Simulation summary

1. KRbSrZn2Se4 in Cm: TASK hole effective mass m_h* harmonically averaged over directions 0.908 mₑ
2. F4 P1 Tl1 in C2: DFT (PBEsol) (remark: doubtful) hole effective mass m_h* harmonically averaged over directions 3.424 mₑ
3. Ga1 Pt1 V1 in F-43m: TASK hole effective mass m_h* harmonically averaged over directions 0.405 mₑ
4. Br1 Cl3 Cs1 O1 P1 in P1: r2SCAN meta-GGA (remark: doubtful) hole effective mass m_h* harmonically averaged over directions 6.623 mₑ
5. As4 Ge2 K3 Rb1 in Cm: r2SCAN meta-GGA hole effective mass m_h* harmonically averaged over directions 1.050 mₑ, highest phonon frequency at q = 0 for the cell used in the calculation 271.4 cm-1, ΔH_mix relative to Rb2GeAs2 (Ibam) and K2GeAs2 (Ibam) 2.736 meV/atom
6. At2 Zn1 in P-3m1: BEEF-vdW hole effective mass m_h* harmonically averaged over directions 0.559 mₑ, second-order elastic constant C11 26.91 GPa, second-order elastic constant C12 23.87 GPa, second-order elastic constant C13 2.49 GPa, second-order elastic constant C33 10.26 GPa
7. ZnCd3In2P2N8 in P1: r²SCAN+D4 hole effective mass m_h* harmonically averaged over directions 1.076 mₑ
8. C5 Ge3 Ti2 in P3m1: r2SCAN meta-GGA hole effective mass m_h* harmonically averaged over directions 0.485 mₑ
9. Pb2AlTaO6 in Fm-3m: HLE17 hole effective mass m_h* harmonically averaged over directions 0.560 mₑ
10. Cs2 Mg3 S8 Zr2 in P-1: DFT (PBEsol) (remark: doubtful) hole effective mass m_h* harmonically averaged over directions 0.664 mₑ
11. Ba2CaZn3O3S3 in R3: DFT (PBEsol) hole effective mass m_h* harmonically averaged over directions 0.468 mₑ, polycrystalline shear modulus in the Voigt-Reuss-Hill approximation 27.94 GPa, isotropic Young's modulus in the Voigt–Reuss–Hill (VRH) scheme 73.30 GPa, highest phonon frequency at q = 0 for the cell used in the calculation 532.5 cm-1, ΔH_mix relative to BaZnOS (P3m1) and CaZnOS (P3m1) -4.783 meV/atom, Poisson's ratio from the Hill-averaged bulk and shear moduli 0.312
12. ZnSiSe3 in R-3: rev-vdW-DF2 hole effective mass m_h* harmonically averaged over directions 0.343 mₑ
13. Cd1 Fr2 Te2 in Ibam: r2SCAN meta-GGA (remark: doubtful) hole effective mass m_h* harmonically averaged over directions 1.210 mₑ
14. As2 Bi2 S1 Te5 in R3m: DFT-LDA hole effective mass m_h* harmonically averaged over directions 0.331 mₑ
15. Mg2 O6 Sr1 Te1 in R-3: DFT (PBEsol) (remark: doubtful) hole effective mass m_h* harmonically averaged over directions 2.475 mₑ
16. Ba2 O6 Pt1 Zr1 in Fm-3m: DFT (PBEsol) (remark: doubtful) hole effective mass m_h* harmonically averaged over directions 1.851 mₑ